{"compound": "atomic Br adsorbed on fluorinated α-Al2O3(0001), with 15.3 bridging F per nm²", "system": "adsorbate loading of 0.73 per nm²", "method": "r2SCAN+rVV10", "closest nonbonded contact between adsorbate Br and surface F [Å]": 2.99}